Calculated properties

[the study of a defect (r2SCAN, against HSE06's band edges)] Ca5Zr3F22 (space group P21212), Zn_i: ΔH_f of the defect at E_F = E_VBM + E_g/2 in its most favorable growth limit = -0.01 eV, interstitial E_f at E_F = E_g/2 (elemental chemical potential) = -0.01 eV
[the study of a defect (r2SCAN+rVV10, against HSE06's band edges)] YSb3Se6 (space group P21/m), Se_i: ΔH_f of the defect at E_F = E_VBM + E_g/2 in its most favorable growth limit = 1.11 eV, interstitial E_f at E_F = E_g/2 (elemental chemical potential) = 0.87 eV
[the study of a defect (r2SCAN, against HSE06's band edges)] HgGa4Sb4Te (space group R3m), interstitial Pd: ΔH_f of the defect at E_F = E_VBM + E_g/2 in its most favorable growth limit = 1.53 eV, interstitial E_f at E_F = E_g/2 (elemental chemical potential) = 0.50 eV
[the study of a defect (r2SCAN+rVV10, against HSE06's band edges)] Ca2Bi10O17 (space group P1), As_i: ΔH_f of the defect at E_F = E_VBM + E_g/2 in its most favorable growth limit = 1.77 eV, interstitial E_f at E_F = E_g/2 (elemental chemical potential) = 0.62 eV